## fluorinated monoclinic HfO2(001), with 7.6 bridging F per nm², N atom (bonded to 2 C and Hf, and to Hf of the surface; one of 2 alike) of intact adsorbed HfCp(NMe2)3, coverage 0.95 per nm²
PBEsol ΔSCF on r2SCAN+rVV10 geometries results
remark: not checked against measurements; one of several forms of this termination; the surface is metastable, as it has a lower form
core-level N 1s binding-energy shift (relative to N bonded to 2 C and Hf in gaseous HfCp(NMe2)3, a mean over 3 such atoms): 0.50 eV